First-principles data

1. gaseous ZnH⁺, singlet, cation of: zinc monohydride: ωB97X-D3(BJ) Hirshfeld charge on the Zn atom 0.97 e, Hirshfeld charge on the H atom 0.03 e